Calculated properties

## Ta₄Nb₅ [P3̄m1]
r2SCAN+rVV10 results
electronic density of states near the Fermi level (within about 0.4 eV): 1.326 states/eV per atom

## Au₃Ag [Pmm2], neutral point defect Au_Ag, 32-atom cell
GGA-PBEsol results
electronic density of states near the Fermi level (within about 0.4 eV): 0.279 states/eV per atom

## Ti₆GaC [R3̄], point defect P_C, 1 in 4
HSE results
electronic density of states near the Fermi level (within about 0.4 eV): 0.609 states/eV per atom

## cubic ScN, point defect Re_Sc, 6.25% Re
rMS-RPBEl results
electronic density of states near the Fermi level (within about 0.4 eV): 0.131 states/eV per atom
spin polarization P close to the Fermi level: -25.33 %
net spin magnetisation per cell: 2 μ_B
largest on-site spin moment: 1.255 μ_B